Computed values

Calculations on ZrCuGe (I4/mmm) with r²SCAN yield a density of states within about 0.2 eV of the Fermi energy of 0.286 states/eV per atom, a ρ × λ (directional average) of 18.77 10⁻¹⁶ Ω m² and a basal-plane ρλ of 17.29 10⁻¹⁶ Ω m².

With PBEsol, we obtain for hcp Fe (P63/mmc) (+1.5% biaxial strain in the (11-20) plane) a density of states within about 0.2 eV of the Fermi energy of 1.246 states/eV per atom, a Fermi velocity averaged over the Fermi surface of 3.655 10⁵ m/s, a strain energy of 9.011 meV/atom and an average of the two in-plane principal stresses (tension taken as positive) of 9.768 GPa.

With HSE06, we obtain for Zn₂PdBa (R3̄m) (+2.4% biaxial strain in the (0001) plane) a density of states within about 0.2 eV of the Fermi energy of 0.476 states/eV per atom, a Fermi velocity averaged over the Fermi surface of 6.174 10⁵ m/s, a strain energy of 10.93 meV/atom and an average of the two in-plane principal stresses (tension taken as positive) of 2.922 GPa.

Calculations on ZnLu₂La (P4mm) (on the lattice of LaSc2Zn) with HSE06 yield a density of states within about 0.2 eV of the Fermi energy of 0.800 states/eV per atom and a Fermi velocity averaged over the Fermi surface of 3.282 10⁵ m/s.

With r2SCAN+D3(BJ), we obtain for ZrPtSe2Te2 (P3m1) (+0.75% uniaxial strain along [11-20]) a density of states within about 0.2 eV of the Fermi energy of 0.171 states/eV per atom, a strain energy of 0.441 meV/atom and an applied uniaxial stress (σ > 0 for tension) of 0.757 GPa.

Calculations on Gd₃As₂Bi (P3̄m1) with r²SCAN yield a density of states within about 0.2 eV of the Fermi energy of 0.151 states/eV per atom, a spin polarization P close to the Fermi level of 28.10 %, an arithmetic mean of the Voigt and Reuss shear moduli of 44.29 GPa, a Hill-averaged Young's modulus of 109.7 GPa, an elastic modulus C11 of 122.9 GPa and an elastic modulus C12 of 35.78 GPa.

With PBEsol+SOC, we obtain for AlAuIrZr (F4̄3m) a density of states within about 0.2 eV of the Fermi energy of 0.591 states/eV per atom.

Calculations on Ni₅Hf (Cmmm) (-3% biaxial strain in the (100) plane) with r²SCAN (remark: doubtful: the average over energy may be far from the value at the Fermi level itself, and can even change the other way) yield a density of states within about 0.2 eV of the Fermi energy of 0.938 states/eV per atom.

Calculations on GaPtNiCa₂ (Imm2) (at 4.5 GPa) with PBEsol yield a density of states within about 0.2 eV of the Fermi energy of 0.507 states/eV per atom.

Calculations on Ti₃TaCN (Imm2) with HSE06 yield a density of states within about 0.2 eV of the Fermi energy of 0.289 states/eV per atom.

Calculations on Nb₂CN (P3m1) with PBEsol yield a density of states within about 0.2 eV of the Fermi energy of 0.686 states/eV per atom.

Calculations on NbRh2Zn (I4/mmm) with WC yield a density of states within about 0.2 eV of the Fermi energy of 0.385 states/eV per atom and a Fermi velocity averaged over the Fermi surface of 5.606 10⁵ m/s.

With PBEsol, we obtain for Al₄Pd₂SrBa (Amm2) a density of states within about 0.2 eV of the Fermi energy of 0.455 states/eV per atom, an arithmetic mean of the Voigt and Reuss shear moduli of 31.22 GPa, a Hill-averaged Young's modulus of 78.78 GPa, an isotropic Poisson ratio (VRH) of 0.262, a polycrystalline longitudinal elastic wave velocity vl of 4.412 km/s and a speed of sound (shear waves, polycrystal) of 2.506 km/s.

With SCAN, we obtain for Co3Al (Fm-3m) a density of states within about 0.2 eV of the Fermi energy of 0.763 states/eV per atom, a Fermi velocity averaged over the Fermi surface of 3.646 10⁵ m/s, a spin polarization P close to the Fermi level of -60.23 % and a maximum spin magnetic moment on a single atom of 2.073 μB.

With r²SCAN, we obtain for PtSrBaBr (P2₁/m) a density of states within about 0.2 eV of the Fermi energy of 0.374 states/eV per atom.

Calculations on Ir₆WTa (P6̄m2) with r2SCAN+D3(BJ) yield a density of states within about 0.2 eV of the Fermi energy of 0.404 states/eV per atom.

With WC, we obtain for B1 CrC (+1.6% biaxial strain in the (110) plane, other dimensions held) a density of states within about 0.2 eV of the Fermi energy of 0.954 states/eV per atom, a Fermi velocity averaged over the Fermi surface of 2.387 10⁵ m/s, a spin polarization P close to the Fermi level of 55.97 % and a maximum spin magnetic moment on a single atom of 1.571 μB.

Calculations on Cu₂Ti (P6/mmm) (on the lattice of TiAg2) with MS2 yield a density of states within about 0.2 eV of the Fermi energy of 0.935 states/eV per atom and a Fermi velocity averaged over the Fermi surface of 3.421 10⁵ m/s.

Calculations on TaW3 (Immm) with PBEsol yield a density of states within about 0.2 eV of the Fermi energy of 0.372 states/eV per atom, a Fermi velocity averaged over the Fermi surface of 7.893 10⁵ m/s, an arithmetic mean of the Voigt and Reuss shear moduli of 132.8 GPa, a Hill-averaged Young's modulus of 346.2 GPa, an isotropic Poisson ratio (VRH) of 0.304 and a polycrystalline longitudinal elastic wave velocity vl of 4.992 km/s.

With HSE06, we obtain for PbHf₂C MAX phase (+0.75% biaxial strain in the (0001) plane) a density of states within about 0.2 eV of the Fermi energy of 0.316 states/eV per atom, a strain energy of 2.033 meV/atom and an average of the two in-plane principal stresses (tension taken as positive) of 2.349 GPa.

Calculations on Pt₃Cr (Pm3̄m) (on the lattice of CrAu3) with WC yield a density of states within about 0.2 eV of the Fermi energy of 1.675 states/eV per atom, a Fermi velocity averaged over the Fermi surface of 2.588 10⁵ m/s, a spin polarization P close to the Fermi level of 52.13 % and a maximum spin magnetic moment on a single atom of 3.199 μB. When unstrained Pt3Cr (Pm-3m) is measured, the ordered moment is 2.22 μB (for Cr, 300 K, ordered alloy).

Calculations on AgY₂Si (Fm3̄m) with WC yield a density of states within about 0.2 eV of the Fermi energy of 0.813 states/eV per atom and a Fermi velocity averaged over the Fermi surface of 2.711 10⁵ m/s.

Calculations on Zn₂Ru₄HfGe (P4/mmm) with r2SCAN-L yield a density of states within about 0.2 eV of the Fermi energy of 0.947 states/eV per atom.

Calculations on MnCr₂Zr (F4̄3m) with PBEsol+SOC yield a density of states within about 0.2 eV of the Fermi energy of 0.735 states/eV per atom.